Simulation summary

r2SCAN run on CaZrAl4 [R-3m] finished: volume = 19 Å³/atom